Simulation summary

| crystal | space group | system | functional | remark | result | experiment |
|---|---|---|---|---|---|---|
| baddeleyite (zirconium(IV) oxide) | - | gallium atom occupying a zirconium lattice site neighboring a nitrogen atom occupying an oxygen lattice site (Ga_Zr–N_O) | HSE06 | Ga_Zr–N_O(+6) may not be converged; shallow levels aren't counted | highest stable charge state q_max 6 e | - |
| (001) orthorhombic yttrium oxytungstate surface | #19 | top layer O, then O | r2SCAN | - | filled surface-state position with respect to the VB maximum 0.54 eV; isotropic part of the surface stress tensor (positive for tension) 0.2 N/m | - |
| V5W3O20 | P1 | - | r2SCAN+U | - | E_hull 26 meV/atom; mass density 5.27 g/cm3 | V5W3O20 (monoclinic, R-Nb2O5 type, C2/m): density = 5.21 g/cm³ (X-ray density) |
| orthorhombic SrZn2O3 | #71 | lithium atom occupying a strontium lattice site (Li_Sr) | HSE06 | further charges may be stable | ε(0/-1) − E_v 0.04 eV; E_c − ε(0/-1) 2.95 eV | - |
| rhombohedral CdAlSbTe | #160 | self-localized hole | r2SCAN+rVV10 | no self-trapped carrier was found | trapping energy 0.00 eV | - |
| orthorhombic ferric orthophosphate | #63 | neutral missing phosphorus atom (v_P), P-rich | r2SCAN+U | - | formation energy 11.76 eV | - |
| trigonal MgHgS2 | #156 | lithium atom occupying a mercury lattice site (Li_Hg) | HSE06 | - | ε(+1/-1) − E_v 0.53 eV; E_c − ε(+1/-1) 1.20 eV | - |
| HfO2 | Pca21 | Mg on Hf's site next to Y on Hf's site | HSE06 | - | metastable ε(-1/-2) − E_v 1.87 eV; metastable E_c − ε(-1/-2) 4.22 eV; metastable ε(-2/-3) − E_v 1.40 eV; metastable E_c − ε(-2/-3) 4.69 eV | - |